Calculated properties

Calculations on a single Au adatom at an A step (with a square microfacet) of Al(111) with transition-state theory on PBEsol with r2SCAN+rVV10's prefactor (remark: the same calculation in r2SCAN+rVV10 missed its lab check on barriers) yield a terrace hopping rate per path at 25 °C of 2.6e+10 s⁻¹ and a terrace hopping rate per path at 100 °C of 5.8e+10 s⁻¹.

Calculations on CN-precovered Ru(0001) (2.0 CN per nm²) with adsorbed CH3CC (1.02 nm² cell) with RPBE//rev-vdW-DF2 (remark: the same calculation in rev-vdW-DF2 missed its lab check on clean surfaces) yield an energy of formation from CH4(g) and H2(g) of 3.32 eV and an E_ads − E_ads(clean surface), positive if weaker of 0.08 eV.

With DFT (r2SCAN), we obtain for an O dangling bond (backed by one Si) near the interface of SiO2 on Si(001) (model 2) (3.4 Å into the amorphous SiO2 from interface 2, total charge 0, reaction: O-H → bare O + H in a nearby bond) (remark: one path at one site in one model; an end point may not be fully relaxed; not checked against measurements) a ΔE‡ (forward) of 3.52 eV, a reverse activation energy of 0.44 eV and a reaction energy, ΔE of 3.08 eV.

With DD-RSH-CAM, we obtain for a Rh(La) center in A-type lanthanum oxide a nearest-neighbour Rh–O distance, charge state -2 of 2.06 angstrom, a rhodium displacement from the lattice site in the -2 charge state of 1.24 angstrom, a nearest-neighbour Rh–O distance, charge state -3 of 2.09 angstrom, a rhodium displacement from the lattice site in the -3 charge state of 1.22 angstrom, a nearest-neighbour Rh–O distance, charge state -4 of 2.05 angstrom and a rhodium displacement from the lattice site in the -4 charge state of 1.32 angstrom.